crystal, case, theory, remark, reaction energy for separately adsorbed reactants and products [eV]
reaction Mo(cyclo[CCHCHCHCH])(Cp)* → Mo(Cp)* + cyclo[CCHCHCHCH]* on Mo(111), -, optB88-vdW//rev-vdW-DF2, this method puts whole depositions too far uphill, -0.54
the reaction Ru(C6H6)(chd)* → Ru(cyclo[CCHCHCHCHCH])(chd)* + H* on Ru(10-15), "chd: 1,3-cyclohexadiene", RPBE//rev-vdW-DF2, this method puts whole depositions too far uphill, -1.90